* InAl4As2P3 [R3m]: DFT (LDA) formation energy -0.48 eV/atom
* InCuTe2 [P-421m], on the lattice of ScCuTe2: DFT (LDA) density of states within about 0.4 eV of the Fermi level 0.529 states/eV per atom
* BaAu2InSn [I-4m2]: DFT-HSE06 (remark: without LO-TO splitting) highest zone-center phonon frequency 134 cm-1
* WRuIr2 [I4/mmm]: MACE-MPA-0 (machine-learned potential) shear modulus (Hill average) 236.7 GPa, Young's modulus (Hill average) 588.1 GPa, elastic constant C11 628.5 GPa, elastic constant C12 264.6 GPa, elastic constant C13 254.4 GPa, elastic constant C33 617.5 GPa
* AuTlBr4 [C2/m], (010) biaxial strain, ε_∥ = -2.25%, ε_⊥ = 0: DFT (LDA) (remark: doubtful: differences from other cells or methods may come from unequal k-meshes, smearings or other settings; without LO-TO splitting) highest zone-center phonon frequency 238 cm-1
* In2ScAl2N5 [R3m]: DFT-r2SCAN (remark: without LO-TO splitting) highest zone-center phonon frequency 814 cm-1
* Sn2Ge5C [R3m]: DFT-r2SCAN (remark: without LO-TO splitting) highest zone-center phonon frequency 514 cm-1
* In6PSb5 [C222], [100], [010] shear strain component = +4.5%: PET-MAD-S 1.6+D3(BJ) (machine-learned potential) lowest optical phonon at the zone centre (negative if imaginary) 40.56 cm⁻¹
* MoPt5 [P-62m]: PET-OMAD-S (machine-learned potential) bulk modulus 275 GPa
* Cs2La2SSe3 [P3m1], under biaxial strain of -0.75% in the (0001) plane: WC energy relative to the unstrained cell 0.843 meV/atom, mean in-plane stress, positive in tension -0.547 GPa
* K2ScInO4 [P2/m]: DFT-PBEsol mean electron effective mass 0.36 m_e
* Y2PtP [Amm2]: DFT-PBEsol Poisson's ratio (Hill average) 0.285, longitudinal speed of sound in a polycrystal 4.784 km/s, transverse speed of sound in a polycrystal 2.623 km/s, elastic Debye temperature 316.0 K
* Cs2ThBr2Cl3I [Fmm2]: DFT-r2SCAN calculated band gap 4.09 eV
* rock-salt MgSe [Fm-3m], +1.5% biaxial strain in the (110) plane: DFT-HSE06 calculated smallest direct gap 3.298 eV; vs measured: unstrained MgSe (zinc blende, F-43m): band gap 4.05 eV (300 K)
* copper aluminum ditelluride (CuAlTe2) [R-3m]: MACE-MPA-0 (machine-learned potential) volume 22.7 Å³/atom
* VPdSi2 [P4/mmm]: LDA (VWN) density of states within about 0.2 eV of the Fermi level 0.644 states/eV per atom, mean Fermi velocity 4.196 10⁵ m/s